Relaxed structures from a DFT study of N on B's site at the perfect screw dislocation in BN (F-43m)

They can include metastable forms and reference structures, such as a clean host or a free molecule. Learned potentials proposed many of the starting structures, and made any amorphous part.

The defect in the perfect supercell (B287N289, charge -1, net moment 1 μB), relaxed in r2SCAN:
576
Lattice="13.2641 -12.5055 0 13.2641 12.5055 0 0 0 10.2107" pbc="T T T"
N 13.261 -10.942 0.002
B 14.732 -10.422 0.001
N 10.312 -8.853 0.002
N 14.727 -8.862 0.002
B 11.784 -8.335 0.001
B 16.199 -8.341 0.001
N 7.366 -6.769 0.001
N 11.781 -6.773 0.002
N 16.187 -6.783 0.004
B 13.254 -6.254 0.002
B 17.659 -6.256 -0.001
B 8.839 -6.25 0.001
N 8.839 -4.687 0.001
N 13.249 -4.691 0.003
N 17.609 -4.694 0.032
B 5.896 -4.165 0.001
B 10.312 -4.167 0.001
B 14.723 -4.172 0.003
N 5.896 -2.602 0.001
N 10.313 -2.605 0.001
N 14.729 -2.608 0.002
N 23.592 -2.606 0
B 2.95 -2.082 0.001
B 7.368 -2.081 0.001
B 11.789 -2.086 0.001
B 16.21 -2.089 0
N 2.948 -0.52 0.001
N 7.369 -0.519 0.001
N 11.79 -0.523 0.001
N 16.209 -0.521 0.001
N 20.62 -0.482 0.017
N 25.058 -0.517 0.001
B -0.002 0.001 0.001
B 4.421 0.003 0.001
B 8.843 0.002 0.001
B 13.265 -0.003 0.001
B 17.686 -0.002 0
B 22.103 0.012 -0.001
N 4.419 1.563 0.001
N 8.844 1.562 0.001
N 13.266 1.561 0.001
N 17.684 1.567 0.002
N 22.105 1.577 0.003
B 5.894 2.089 0.001
B 10.32 2.08 0.002
B 14.741 2.082 0.001
B 19.157 2.09 0.002
B 23.578 2.09 0.001
N 5.891 3.645 0.001
N 10.325 3.636 0.003
N 14.741 3.646 0.001
N 19.157 3.654 0.002
B 11.797 4.162 0.002
B 16.214 4.168 0.001
B 20.63 4.173 0.002
N 11.805 5.724 0.003
N 16.216 5.733 0.001
B 8.866 6.212 0
B 13.276 6.251 0.003
B 17.687 6.255 0.001
N 13.285 7.814 0.004
N 17.689 7.819 0.001
B 10.386 8.334 0.007
B 14.749 8.338 0.003
N 14.744 9.901 0.002
B 21.368 -4.169 1.239
B 12.522 -10.422 1.277
N 12.52 -8.859 1.278
N 16.943 -8.859 1.277
B 9.575 -8.335 1.278
B 13.993 -8.338 1.278
N 9.574 -6.771 1.278
N 13.987 -6.777 1.28
N 18.417 -6.775 1.275
B 11.047 -6.252 1.278
B 15.461 -6.255 1.279
B 6.631 -6.25 1.278
N 6.631 -4.686 1.277
N 11.045 -4.689 1.278
N 15.446 -4.692 1.288
N 19.901 -4.695 1.256
B 8.104 -4.166 1.277
B 12.519 -4.17 1.279
B 16.92 -4.175 1.282
N 3.688 -2.603 1.278
N 8.104 -2.603 1.277
N 12.522 -2.607 1.278
N 16.939 -2.606 1.28
N 21.377 -2.613 1.258
B 5.159 -2.081 1.277
B 9.578 -2.083 1.277
B 13.999 -2.087 1.278
B 18.424 -2.092 1.264
B 22.846 -2.091 1.267
N 0.739 -0.52 1.278
N 5.159 -0.519 1.277
N 9.579 -0.521 1.277
N 14 -0.523 1.278
N 18.419 -0.518 1.278
N 22.844 -0.521 1.275
B 2.21 0.002 1.277
B 6.632 0.004 1.277
B 11.055 -0.002 1.278
B 15.476 -0.003 1.277
B 19.893 0.01 1.278
B 24.314 -0.002 1.275
N 2.208 1.563 1.278
N 6.632 1.564 1.277
N 11.056 1.559 1.278
N 15.475 1.562 1.278
N 19.891 1.576 1.283
N 24.314 1.564 1.277
B 3.682 2.087 1.277
B 8.106 2.087 1.276
B 12.53 2.08 1.278
B 16.95 2.083 1.278
B 21.366 2.089 1.278
N 8.108 3.647 1.276
N 12.533 3.643 1.278
N 16.95 3.649 1.278
N 21.366 3.653 1.279
B 5.156 4.173 1.274
B 9.586 4.158 1.281
B 14.006 4.166 1.278
B 18.422 4.171 1.278
N 9.595 5.713 1.283
N 14.009 5.729 1.279
N 18.423 5.735 1.278
B 11.069 6.246 1.281
B 6.636 6.259 1.264
B 15.481 6.253 1.278
N 11.091 7.811 1.288
N 15.484 7.817 1.279
B 12.549 8.336 1.284
B 16.953 8.34 1.278
N 12.536 9.9 1.278
B 14.004 10.423 1.277
B 19.165 -4.173 2.54
N 19.162 -2.61 2.549
B 20.635 -2.094 2.542
B 8.846 6.248 2.55
N 8.853 7.81 2.535
N 13.261 -10.942 2.554
B 14.735 -10.42 2.554
N 10.311 -8.857 2.554
N 14.732 -8.859 2.554
B 11.784 -8.338 2.554
B 16.209 -8.335 2.553
N 7.366 -6.77 2.554
N 11.781 -6.774 2.554
N 16.205 -6.775 2.554
B 8.838 -6.251 2.554
B 13.255 -6.254 2.555
B 17.686 -6.252 2.55
N 8.838 -4.687 2.554
N 13.251 -4.691 2.557
N 17.682 -4.692 2.554
B 5.896 -4.165 2.554
B 10.311 -4.168 2.554
B 14.726 -4.172 2.557
N 5.896 -2.602 2.554
N 10.313 -2.605 2.554
N 14.732 -2.606 2.555
N 23.585 -2.609 2.552
B 2.95 -2.081 2.554
B 7.369 -2.081 2.554
B 11.788 -2.085 2.554
B 16.212 -2.088 2.553
N 2.949 -0.519 2.554
N 7.369 -0.519 2.554
N 11.79 -0.523 2.554
N 16.21 -0.522 2.555
N 20.634 -0.524 2.552
N 25.055 -0.522 2.553
B -0.002 0 2.553
B 4.421 0.004 2.554
B 8.843 0.002 2.553
B 13.265 -0.003 2.554
B 17.687 -0.004 2.553
B 22.105 -0.005 2.551
N 4.421 1.565 2.554
N 8.844 1.563 2.554
N 13.266 1.56 2.554
N 17.684 1.564 2.555
N 22.104 1.564 2.554
B 5.895 2.089 2.553
B 10.319 2.081 2.555
B 14.741 2.081 2.554
B 19.158 2.087 2.555
B 23.576 2.083 2.553
N 5.895 3.648 2.553
N 10.323 3.64 2.556
N 14.742 3.646 2.554
N 19.157 3.653 2.555
B 7.37 4.172 2.552
B 11.796 4.164 2.555
B 16.215 4.168 2.554
B 20.63 4.171 2.554
N 7.372 5.73 2.552
N 11.801 5.726 2.556
N 16.216 5.732 2.554
B 13.273 6.25 2.555
B 17.688 6.255 2.554
N 13.28 7.814 2.558
N 17.689 7.819 2.554
B 10.326 8.335 2.551
B 14.747 8.338 2.556
N 14.743 9.901 2.554
B 11.792 10.419 2.553
B 12.523 -10.422 3.83
N 12.521 -8.859 3.83
N 16.946 -8.858 3.83
B 9.575 -8.337 3.83
B 13.996 -8.337 3.83
N 9.573 -6.772 3.83
N 13.993 -6.775 3.83
N 18.422 -6.775 3.83
B 11.046 -6.253 3.83
B 15.471 -6.253 3.83
B 6.631 -6.25 3.83
N 6.632 -4.686 3.83
N 11.044 -4.689 3.83
N 15.467 -4.691 3.83
N 19.901 -4.693 3.83
B 8.104 -4.166 3.83
B 12.518 -4.17 3.83
B 16.951 -4.172 3.83
B 21.372 -4.172 3.83
N 3.688 -2.603 3.83
N 8.104 -2.603 3.83
N 12.522 -2.606 3.83
N 16.948 -2.608 3.83
N 21.374 -2.612 3.83
B 5.159 -2.08 3.83
B 9.578 -2.083 3.83
B 13.999 -2.086 3.83
B 18.427 -2.092 3.83
B 22.845 -2.09 3.83
N 0.738 -0.521 3.83
N 5.159 -0.518 3.83
N 9.579 -0.521 3.83
N 13.999 -0.522 3.83
N 18.423 -0.524 3.83
N 22.844 -0.524 3.83
B 2.21 0.002 3.83
B 6.632 0.004 3.83
B 11.055 -0.002 3.83
B 15.476 -0.003 3.83
B 19.898 -0.007 3.83
B 24.315 -0.003 3.83
N 2.209 1.564 3.83
N 6.633 1.565 3.83
N 11.056 1.559 3.83
N 15.475 1.562 3.83
N 19.895 1.563 3.83
N 24.314 1.563 3.83
B 3.683 2.087 3.83
B 8.107 2.087 3.83
B 12.531 2.08 3.83
B 16.95 2.082 3.83
B 21.367 2.082 3.83
N 8.109 3.647 3.83
N 12.533 3.643 3.83
N 16.949 3.649 3.83
N 21.366 3.649 3.83
B 5.159 4.172 3.83
B 9.583 4.166 3.83
B 14.006 4.165 3.83
B 18.422 4.171 3.83
N 9.586 5.729 3.83
N 14.01 5.729 3.83
N 18.423 5.736 3.83
B 11.059 6.25 3.83
B 6.636 6.253 3.83
B 15.481 6.253 3.83
N 11.061 7.812 3.83
N 15.485 7.817 3.83
B 12.535 8.336 3.83
B 16.953 8.34 3.83
N 12.532 9.899 3.83
B 14.003 10.422 3.83
N 13.261 -10.942 5.106
B 14.735 -10.42 5.106
N 10.311 -8.857 5.106
N 14.732 -8.859 5.106
B 11.784 -8.338 5.106
B 16.209 -8.335 5.107
N 7.366 -6.77 5.106
N 11.781 -6.774 5.105
N 16.205 -6.775 5.106
B 8.838 -6.251 5.106
B 13.255 -6.254 5.105
B 17.686 -6.251 5.109
N 8.838 -4.687 5.106
N 13.25 -4.691 5.103
N 17.682 -4.692 5.106
B 5.896 -4.165 5.106
B 10.311 -4.168 5.106
B 14.726 -4.172 5.103
B 19.165 -4.173 5.12
N 5.896 -2.602 5.106
N 10.313 -2.605 5.106
N 14.732 -2.606 5.104
N 19.162 -2.61 5.111
N 23.585 -2.609 5.107
B 2.95 -2.081 5.106
B 7.369 -2.081 5.106
B 11.788 -2.085 5.106
B 16.212 -2.088 5.107
B 20.635 -2.094 5.117
N 2.949 -0.519 5.106
N 7.369 -0.519 5.106
N 11.79 -0.523 5.106
N 16.21 -0.522 5.105
N 20.634 -0.524 5.107
N 25.055 -0.522 5.106
B -0.002 0 5.106
B 4.421 0.004 5.106
B 8.843 0.002 5.106
B 13.265 -0.003 5.106
B 17.687 -0.004 5.107
B 22.105 -0.005 5.109
N 4.421 1.565 5.106
N 8.844 1.563 5.106
N 13.266 1.56 5.106
N 17.684 1.564 5.105
N 22.104 1.564 5.106
B 5.895 2.089 5.107
B 10.319 2.081 5.105
B 14.741 2.081 5.106
B 19.158 2.087 5.104
B 23.576 2.083 5.106
N 5.895 3.648 5.106
N 10.323 3.64 5.104
N 14.742 3.646 5.106
N 19.157 3.653 5.104
B 7.37 4.172 5.108
B 11.796 4.164 5.105
B 16.215 4.168 5.106
B 20.63 4.171 5.105
N 7.372 5.73 5.107
N 11.801 5.726 5.104
N 16.216 5.732 5.106
B 8.846 6.248 5.11
B 13.273 6.25 5.104
B 17.688 6.255 5.106
N 8.853 7.81 5.125
N 13.28 7.814 5.102
N 17.689 7.819 5.106
B 10.326 8.335 5.109
B 14.747 8.338 5.104
N 14.743 9.901 5.105
B 11.792 10.419 5.107
B 12.522 -10.422 6.382
N 12.52 -8.859 6.382
N 16.943 -8.859 6.383
B 9.575 -8.335 6.382
B 13.993 -8.338 6.382
N 9.574 -6.771 6.382
N 13.987 -6.777 6.38
N 18.417 -6.775 6.385
B 11.047 -6.252 6.382
B 15.461 -6.255 6.38
B 6.631 -6.25 6.382
N 6.632 -4.686 6.382
N 11.045 -4.689 6.382
N 15.446 -4.692 6.371
N 19.901 -4.695 6.404
B 8.104 -4.166 6.382
B 12.519 -4.17 6.381
B 16.92 -4.175 6.377
B 21.368 -4.168 6.421
N 3.688 -2.603 6.382
N 8.104 -2.603 6.383
N 12.522 -2.607 6.382
N 16.939 -2.606 6.38
N 21.377 -2.613 6.402
B 5.159 -2.081 6.382
B 9.578 -2.083 6.382
B 13.999 -2.087 6.382
B 18.424 -2.092 6.395
B 22.846 -2.091 6.393
N 0.739 -0.52 6.382
N 5.159 -0.519 6.382
N 9.579 -0.521 6.382
N 14 -0.523 6.382
N 18.419 -0.518 6.381
N 22.844 -0.521 6.385
B 2.21 0.002 6.382
B 6.632 0.004 6.382
B 11.055 -0.002 6.382
B 15.476 -0.003 6.383
B 19.893 0.01 6.382
B 24.314 -0.002 6.384
N 2.208 1.563 6.382
N 6.632 1.564 6.382
N 11.056 1.559 6.382
N 15.475 1.562 6.382
N 19.891 1.576 6.377
N 24.314 1.564 6.382
B 3.682 2.087 6.383
B 8.106 2.087 6.383
B 12.53 2.08 6.382
B 16.95 2.083 6.382
B 21.366 2.089 6.381
N 8.108 3.647 6.383
N 12.533 3.643 6.381
N 16.95 3.649 6.382
N 21.366 3.653 6.381
B 5.156 4.173 6.385
B 9.586 4.159 6.379
B 14.006 4.166 6.382
B 18.422 4.171 6.382
N 9.595 5.713 6.377
N 14.009 5.729 6.381
N 18.423 5.735 6.382
B 11.069 6.246 6.379
B 6.636 6.259 6.395
B 15.481 6.253 6.382
N 11.091 7.811 6.372
N 15.484 7.817 6.381
B 12.549 8.336 6.375
B 16.953 8.34 6.382
N 12.536 9.9 6.381
B 14.004 10.423 6.382
N 17.609 -4.694 7.628
N 20.62 -0.482 7.643
N 13.261 -10.942 7.658
B 14.732 -10.422 7.659
N 10.312 -8.853 7.658
N 14.727 -8.862 7.658
B 11.784 -8.335 7.658
B 16.199 -8.341 7.659
N 7.366 -6.769 7.659
N 11.781 -6.773 7.658
N 16.187 -6.783 7.655
B 13.254 -6.254 7.658
B 17.659 -6.256 7.66
B 8.839 -6.25 7.659
N 8.839 -4.687 7.659
N 13.249 -4.691 7.657
B 5.896 -4.165 7.659
B 10.312 -4.167 7.659
B 14.723 -4.172 7.656
B 19.114 -4.192 7.703
N 5.896 -2.602 7.659
N 10.313 -2.605 7.659
N 14.729 -2.608 7.658
N 19.149 -2.603 7.667
N 23.592 -2.606 7.66
B 2.95 -2.082 7.659
B 7.368 -2.081 7.659
B 11.789 -2.086 7.659
B 16.21 -2.089 7.66
B 20.634 -2.068 7.688
N 2.948 -0.52 7.659
N 7.369 -0.519 7.659
N 11.79 -0.523 7.659
N 16.208 -0.521 7.659
N 25.058 -0.517 7.659
B -0.002 0.001 7.659
B 4.421 0.003 7.659
B 8.843 0.002 7.659
B 13.265 -0.003 7.659
B 17.686 -0.002 7.66
B 22.103 0.012 7.661
N 4.419 1.563 7.659
N 8.844 1.562 7.659
N 13.266 1.561 7.659
N 17.684 1.567 7.658
N 22.105 1.577 7.657
B 5.894 2.089 7.659
B 10.32 2.08 7.658
B 14.741 2.082 7.659
B 19.157 2.09 7.658
B 23.578 2.09 7.659
N 5.891 3.645 7.659
N 10.325 3.636 7.657
N 14.741 3.646 7.659
N 19.157 3.654 7.658
B 7.365 4.18 7.663
B 11.797 4.162 7.657
B 16.214 4.168 7.659
B 20.63 4.173 7.658
N 7.371 5.74 7.663
N 11.805 5.724 7.656
N 16.216 5.733 7.659
B 8.866 6.212 7.66
B 13.276 6.251 7.657
B 17.687 6.255 7.659
N 8.982 7.752 7.67
N 13.285 7.814 7.655
N 17.689 7.819 7.659
B 10.386 8.334 7.653
B 14.749 8.338 7.657
N 14.744 9.901 7.658
B 11.791 10.423 7.661
B 12.524 -10.416 8.935
N 12.521 -8.855 8.935
N 16.93 -8.875 8.935
B 9.575 -8.333 8.935
B 13.992 -8.338 8.935
N 9.574 -6.77 8.935
N 13.986 -6.777 8.935
N 18.371 -6.823 8.935
B 11.047 -6.252 8.935
B 15.458 -6.256 8.935
B 6.631 -6.249 8.935
B 19.832 -6.214 8.935
N 19.559 -4.785 8.935
N 6.631 -4.686 8.935
N 11.046 -4.689 8.935
N 15.445 -4.694 8.935
N 21.642 -4.354 8.935
B 8.104 -4.166 8.935
B 12.519 -4.17 8.935
B 16.92 -4.178 8.935
N 3.688 -2.603 8.935
N 8.105 -2.603 8.935
N 12.522 -2.607 8.935
N 16.935 -2.607 8.935
N 21.376 -2.362 8.935
B 5.159 -2.08 8.935
B 9.578 -2.083 8.935
B 13.999 -2.088 8.935
B 18.423 -2.091 8.935
B 22.823 -2.055 8.935
N 0.738 -0.521 8.935
N 5.159 -0.519 8.935
N 9.579 -0.521 8.935
N 13.999 -0.523 8.935
N 18.417 -0.514 8.935
N 22.868 -0.479 8.935
B 2.208 0 8.935
B 6.632 0.004 8.935
B 11.055 -0.002 8.935
B 15.476 -0.003 8.935
B 19.893 0.013 8.935
B 24.32 0.016 8.935
N 2.204 1.559 8.935
N 6.632 1.564 8.935
N 11.056 1.558 8.935
N 15.475 1.563 8.935
N 19.891 1.579 8.935
N 24.322 1.577 8.935
B 3.676 2.081 8.935
B 8.105 2.087 8.935
B 12.53 2.08 8.935
B 16.95 2.084 8.935
B 21.366 2.092 8.935
N 8.108 3.646 8.935
N 12.533 3.643 8.935
N 16.949 3.65 8.935
N 21.367 3.655 8.935
B 5.135 4.16 8.935
B 9.588 4.154 8.935
B 14.006 4.166 8.935
B 18.422 4.172 8.935
N 9.603 5.701 8.935
N 14.01 5.73 8.935
N 18.423 5.736 8.935
B 11.076 6.242 8.935
B 15.481 6.253 8.935
N 11.107 7.809 8.935
N 15.484 7.817 8.935
B 12.555 8.335 8.935
B 16.953 8.34 8.935
N 12.538 9.901 8.935
B 14.004 10.423 8.935
B 19.114 -4.192 10.168
N 19.149 -2.603 10.203
B 20.634 -2.068 10.182
B 7.365 4.18 10.207
N 7.371 5.74 10.207
N 8.982 7.752 10.201
B 11.791 10.423 10.21
